Calculated properties

Formula, Space group, Method, Result
orthorhombic Ba₂MgBi₃, #62, r²SCAN+rVV10, mean Bader charge (Ba) 1.26 e; mean Bader charge (Mg) 1.46 e; mean Bader charge (Bi) -1.32 e
monoclinic Hf₃Pd₂Pt, #11, r²SCAN, mean Bader charge (Hf) 1.72 e; mean Bader charge (Pd) -1.55 e; mean Bader charge (Pt) -2.08 e
Cu3N, Pm-3m, r²SCAN, mean Bader charge (Cu) 0.46 e; mean Bader charge (N) -1.39 e
monoclinic K₂CuAsCl₆, #5, r²SCAN+rVV10, mean Bader charge (K) 0.88 e; mean Bader charge (Cu) 0.71 e; mean Bader charge (As) 1.30 e; mean Bader charge (Cl) -0.63 e
trigonal LiGaSiF₆, #149, r²SCAN, mean Bader charge (Li) 0.92 e; mean Bader charge (Ga) 0.96 e; mean Bader charge (Si) 3.41 e; mean Bader charge (F) -0.88 e
AcNpHfO6, P-31c, r²SCAN+U, mean Bader charge (Ac) 2.40 e; mean Bader charge (Np) 2.68 e; mean Bader charge (Hf) 2.67 e; mean Bader charge (O) -1.29 e
Ba5Ga2Se8, Cmce, r²SCAN+rVV10, mean Bader charge (Ba) 1.45 e; mean Bader charge (Ga) 1.05 e; mean Bader charge (Se) -1.17 e
Fr2LiGa3F12, R-3m, r²SCAN, mean Bader charge (Fr) 0.96 e; mean Bader charge (Li) 0.93 e; mean Bader charge (Ga) 2.21 e; mean Bader charge (F) -0.79 e
cubic CuGaCr₄Se₈, #216, r²SCAN, mean Bader charge (Cu) 0.48 e; mean Bader charge (Ga) 1.10 e; mean Bader charge (Cr) 1.26 e; mean Bader charge (Se) -0.83 e
B2 TiRh, Pm-3m, r²SCAN, mean Bader charge (Ti) 1.45 e; mean Bader charge (Rh) -1.45 e
triclinic CaNiP₂O₇, #2, r²SCAN+U, mean Bader charge (Ca) 1.68 e; mean Bader charge (Ni) 1.44 e; mean Bader charge (P) 3.88 e; mean Bader charge (O) -1.55 e
monoclinic Y₂GeRuO₈, #5, r²SCAN, mean Bader charge (Y) 2.30 e; mean Bader charge (Ge) 2.46 e; mean Bader charge (Ru) 2.25 e; mean Bader charge (O) -1.16 e
triclinic selenium monosulfide (SeS), #1, r²SCAN+rVV10, mean Bader charge (Se) 0.16 e; mean Bader charge (S) -0.16 e
monoclinic Cu₃Mn(PO₄)₄, #6, r²SCAN+U, mean Bader charge (Cu) 1.47 e; mean Bader charge (Mn) 2.08 e; mean Bader charge (P) 3.86 e; mean Bader charge (O) -1.37 e
Y6Ir5Cu, Immm, r²SCAN, mean Bader charge (Y) 1.67 e; mean Bader charge (Ir) -1.83 e; mean Bader charge (Cu) -0.85 e
trigonal BaMgIn₂Ga₂, #164, r²SCAN, mean Bader charge (Ba) 1.20 e; mean Bader charge (Mg) 1.42 e; mean Bader charge (In) -0.58 e; mean Bader charge (Ga) -0.73 e